First-principles data

Task: estimate the PBEsol result for the band of the Si-H stretch of SiH bonded to three Si (3 modes per cell) at the reacting site after the step Si-H* + Hf(OMe)4 → Si-Hf(OMe)3* + MeOH on H-saturated Si(100)-2×1 (two H per dimer, one on each Si) (1.2 nm² cell) (remark: the product may have lower forms).
Answer: harmonic wavenumber (intensity-weighted mean) 2068 cm-1

Task: estimate the r²SCAN+rVV10 result for the band of the Si-O stretch of O bonded to Hf and Si (one mode per cell) at the reacting site after the step Hf-O-H* + InMe3 → Hf-O-InMe2* + CH4 (earlier: HfCl4 binds at O-H and loses Cl as HCl, then H2O replaces the grafted group's Cl with OH, releasing HCl (three times)) on hydroxylated (101) face of α-cristobalite SiO2 with 4.9 OH nm⁻² present as single silanols (1.6 nm² cell) (remark: such values missed their lab check in r2SCAN+rVV10; the product may have lower forms).
Answer: harmonic wavenumber 1042 cm-1 and harmonic wavenumber with D in place of H 1037 cm-1

Task: estimate the r²SCAN result for the complex formed by a hydrogen interstitial defect and boron substituting for indium (H_i–B_In) in indium phosphide (charge -1, C3v symmetry, local vibrational mode: the 3rd highest of 7 found about its light atoms, 2-fold degenerate) (remark: the defect has a further local mode, which wasn't calculated).
Answer: harmonic wavenumber 530 cm-1, harmonic wavenumber (64-site cell, one k-point) 537 cm-1 and harmonic wavenumber (¹⁰B in place of ¹¹B at the defect's B) 551 cm-1

Task: estimate the PBEsol result for the band of the bend of OH bonded to Ga and In (the 5th highest in wavenumber of 5 such; one mode per cell) at the reacting site after the step O-SiH2(NEt2)* + H2O → O-SiH2(OH)* + HNEt2 (earlier: SiH2(NEt2)2 binds at O-H and loses NEt2 as HNEt2) on amorphous InGaZnO4 surface with 6.9 OH groups per nm² (1.2 nm² cell) (remark: such values missed their lab check in r2SCAN+rVV10; one small patch, and a learned potential made the glass; the product may have lower forms).
Answer: harmonic wavenumber 439 cm-1